Computed values

crystal & space group & theory & result \\
\hline
Ti3SnC & P4/mbm, no. 127 & r2SCAN+SOC & formation energy from the elements -0.68 eV per atom \\
Sc4As3Se & Pm-3m & HSEsol & incompressibility 99 GPa \\